Calculated properties

Compound & System & Method & Remark & Smallest bond length between Ru of the adsorbate and Al of the surface [Å] & d$_{min}$(Ru_ads-Ru_surf) [Å] & Smallest bond length between Cl of the adsorbate and Al of the surface [Å] & Internal Ru-Cl bond length of the adsorbate [Å] \\
\hline
RuCl on RuAl(100) with Al termination and an C precoverage of 5.6 per nm² & 1.07 nm² of surface per periodic cell & rev-vdW-DF2 & the surface itself rearranges; the layer rearranges into a higher form than its reference, and a lower one may exist & 2.56 & 2.80 & 2.40 & 2.45 \\